First-principles data

* Si [Fd-3m], tellurium impurity on a silicon site at a pure-edge Lomer dislocation, Burgers vector 1/2⟨110⟩, line along ⟨110⟩, glide plane (001), core structure: 5/7 ring, one defect per 15.4 Å of line: DFT (r2SCAN) (remark: the crystal between the cell's cores is strongly sheared) Te nearest-neighbour distance at the dislocation core (q = +1) 2.67 Å, Löwdin charge on Te at the dislocation core in charge state +1 0.25 e, Hirshfeld moment on the Te atom at the dislocation core (q = +1) 0.05 μB, separation between the most favourable binding site and the centre of the dislocation core in charge state +1 3.0 Å, excess Voronoi volume of its most stable site in the clean dislocation core, for charge state +1 20.7 %
* aluminum arsenide AlAs [F-43m], substitutional Te on the As sublattice at an anti-phase boundary on (110), after sliding sideways from the ideal structure, charge +1: DFT (r2SCAN) d_min(Te–X) at the site nearest the fault plane, X = any neighboring atom 2.638 Å, dNN(Te) far from the fault 2.686 Å